{"formula": "Mg2PbSiAs4", "sg": "I-4, tetragonal", "xc": "r2SCAN+rVV10", "lattice thermal conductivity in its best direction at 300 K by the Boltzmann equation in r2SCAN [W/(m K)]": 8.76, "rise in the lattice thermal conductivity in r2SCAN with dispersion forces at 300 K with one isotope of each element [%]": 0.72}
{"formula": "Ca3MgO4", "sg": "Cmmm", "xc": "r²SCAN", "lattice thermal conductivity in its best direction at 300 K by the Boltzmann equation in r2SCAN [W/(m K)]": 7.61}